Calculated properties

Q: What does LDA give for Ta6NiPt (Pm-3)?
A: The mean atomic volume is 16.1 Å³ per atom.

Task: estimate the r2SCAN result for MgZn4S4Te (P1).
Answer: reciprocal of the direction-averaged inverse hole effective mass 0.485 m_e, Γ-point frequency of the computational cell's topmost phonon branch 355.2 1/cm and E_mix (ref. Zn5S4Te and Mg5S4Te, both I-4) 10.02 meV atom⁻¹